crystal  space group  system  functional  surface energy [J/m2]
CaTi₃Bi₄  Fmmm  (001) surface plane  r2SCAN meta-GGA  0.28